{"formula": "In₅CoLa", "sg": "No. 123", "xc": "OFR2", "density of states within about 0.4 eV of the Fermi energy [states/eV per atom]": 0.478}
{"formula": "Ga₂PdHf₆(101̄0) slab", "sg": "No. 189", "case": "slab thickness = 6.7 Å", "xc": "r2SCAN+SOC", "remark": "doubtful: it includes the strain energy of another functional's geometry", "surface formation energy [J/m^2]": 2.09}
{"formula": "C54 TiSi₂(110) slab", "case": "slab thickness = 6.2 Å", "xc": "rMS-RPBEl", "density of states within about 0.2 eV of the Fermi energy [states/eV per atom]": 0.450}
{"formula": "V₃HfC₄", "sg": "No. 166", "xc": "HSE06", "density of states within about 0.2 eV of the Fermi energy [states/eV per atom]": 0.365}
{"formula": "Sc2Cu2Si3", "sg": "P21/m", "case": "neutral Si vacancy (6-fold site), 28-atom cell", "xc": "r2SCAN+D3(BJ)", "density of states within about 0.4 eV of the Fermi energy [states/eV per atom]": 0.317}
{"formula": "InNbO4", "sg": "P2/c", "case": "Ga substituting for In, 1 in 4", "xc": "HSE06", "remark": "doubtful: it includes the strain energy of another functional's geometry", "substitutional energy [eV]": -0.19}
{"formula": "In₄HgP₄S(112̄0) slab", "sg": "No. 160", "case": "slab thickness = 6.2 Å", "xc": "PBEsol", "calculated bandgap energy [eV]": 0.73}
{"formula": "CrRbC₂O₆", "sg": "No. 148", "case": "neutral Cr vacancy, 40-atom supercell", "xc": "r2SCAN", "calculated max. energy gap near E_F [eV]": 1.997, "calculated energy of the lowest unoccupied state relative to the highest occupied state [eV]": 0.183}